Simulation summary

1. In2Hf4N3 in R-3m, No. 166: r2SCAN net magnetic moment 0.00 μB/atom